| Formula | Symmetry | Case | Theory | Result |
|---|---|---|---|---|
| monoclinic ordered Ga0.875Al0.125P0.375As0.625 | Cm | -1.6% biaxial strain in the (001) plane | GFN1-xTB (tight binding) | volume 22.7 Å³/atom |
| cubic elemental silicon | Ia-3 | - | LDA | min. optical phonon freq. at Γ (imag. as negative) 159.7 cm^-1 |